| Formula | Space group | Method | Remark | Result |
|---|---|---|---|---|
| Fm-3m LaS(100) on Im-3m Mo(100), fit 3 | - | r2SCAN+rVV10 | - | work of separation 2.14 J/m²; shortest distance across 2.52 Å; contact potential -1.92 eV |
| Fm-3m CsF(100)/F-43m CdTe(100) | - | r2SCAN+rVV10 | - | work of separation 0.340 J/m²; shortest distance across 2.26 Å; interface dipole -2.24 eV |
| ErCo2B2 | I4/mmm, #139 | r2SCAN | 4f moments left out | net magnetic moment 0.00 μB/atom |
| Fm-3m MgO(100)/Fm-3m ScN(100) heterojunction | - | r2SCAN+rVV10 with HSE06 band edges | - | valence offset (film less substrate) -2.27 eV; conduction offset (film less substrate) 3.50 eV |
| Fm-3m MgO(100)/Pnma BaCeO3(001) | - | r2SCAN+rVV10 | - | work of separation 0.867 J/m²; shortest distance across 2.07 Å; interface dipole 0.345 eV |
| interface between Co(0001) and SrMoO4(112) | - | r2SCAN+rVV10 | - | spacing 1.39 Å |
| F-43m CdSe(110)/Imma SiB3(010) | - | r2SCAN+rVV10 | - | shortest distance across 2.06 Å |
| Cmc21 Si2N2O(110) on I41/amd TiO2(101) | - | r2SCAN+rVV10 with HSE06 band edges | - | valence offset (film less substrate) 1.59 eV; conduction offset (film less substrate) 4.65 eV |
| P-3m1 Ta2C(01-11)/F-43m ZnS(110) | - | r2SCAN+rVV10 | this method failed a lab check: work of separation | work of separation 1.69 J/m² |
| Fm-3m Pt(110)/Pm-3m RbHgF3(110), coincidence cell 2 | - | r2SCAN+rVV10 | this method failed a lab check: work of separation | work of separation 1.34 J/m² |
| P2/c ZnWO4(110) on I-42d CuBSe2(110) | - | r2SCAN+rVV10 | - | work of separation 0.897 J/m²; shortest distance across 1.37 Å; interface dipole 0.533 eV |
| monolayer BiITe stacked on monolayer antimonene | - | r2SCAN+rVV10 | - | binding energy 12.0 meV/Å²; spacing 3.68 Å; interface dipole -0.0161 eV |
| Y3Si5/BeTe(001) Schottky junction | - | r2SCAN | - | interface energy -0.591 J/m² |
| BaLaFe2O5 | P4/mmm, #123 | r2SCAN | - | largest atomic moment 3.57 μB; magnetisation 0.00 T; lead of parallel spins over the best other order -182 meV per magnetic atom |
| Fm-3m CaO(100) on Pnma Ca2SiO4(100) | - | r2SCAN+rVV10 | - | work of separation 0.988 J/m²; shortest distance across 2.20 Å; interface dipole 0.689 eV |
| Cd0.6875Zn0.3125Se/Zn0.25Mg0.75Se0.5Te0.5 heterojunction, pseudomorphic on InP(001) | - | HSE06 with spin–orbit coupling | - | electron barrier from the first layer into the second 1.13 eV; hole barrier from the first layer into the second -0.240 eV; computed first layer's gap 1.56 eV; computed second layer's gap 2.44 eV |